Calculated properties

According to transition-state theory on RPBE with r2SCAN+rVV10's prefactor, the Co monomer at an A step (square microfacet) on Ir(111) (remark: the same calculation in r2SCAN+rVV10 missed its lab check on barriers) has an intralayer hop rate per path on the terrace, 25 °C of 7.5e+08 s⁻¹, an intralayer hop rate per path on the terrace, 100 °C of 3.8e+09 s⁻¹, an intralayer hop rate per path on the terrace, 250 °C of 2.4e+10 s⁻¹ and an intralayer hop rate per path on the terrace, 400 °C of 6.7e+10 s⁻¹.

At the transition-state theory on r2SCAN+rVV10 level, a single Rh adatom at a B step (with a triangular microfacet) of Au(111) (remark: this method missed its lab check on barriers; the adatom is metastable, as it's lower once it enters or rearranges the surface; functionals disagree on its spin; only a scale, as the barrier is under 3 kT) shows an intralayer hop rate per path on the terrace, 250 °C of 1.6e+11 s⁻¹ and an intralayer hop rate per path on the terrace, 400 °C of 2.7e+11 s⁻¹.